Simulation summary

| formula | case | method | shortest Co-Co bond distance [angstrom] | Co-Co bond length (max) [angstrom] | substrate–adsorbate bond distance d(Co–O) [angstrom] |
|---|---|---|---|---|---|
| bare Co(0001) | surface Co atom (bonded to 9 Co, and to O of the adsorbate; 0.1 Å above the adsorbate-free surface's top heavy atom; one of 2 alike) beside intact adsorbed EtCOOH, coverage 1.19 per nm² | r2SCAN+rVV10 | 2.44 | 2.54 | 2.20 |